1. Ba2ScIrO6 [Fm-3m], neutral Sc interstitial, 30-atom cell: r²SCAN+rVV10 average DOS within approximately ±0.4 eV of the Fermi level 0.181 states/eV per atom, spin polarisation of the electronic states near the Fermi level -68.88 %, cell spin magnetic moment 2.999 μB, maximum spin magnetic moment on a single atom 0.834 μB